Simulation summary

Na4Ra3P4 in Immm / r2SCAN+rVV10 shifted to the HSE06 gap / refractive index at 589 nm (along a) 3.02 / refractive index at 589 nm (along b) 3.15 / refractive index at 589 nm (along c) 2.97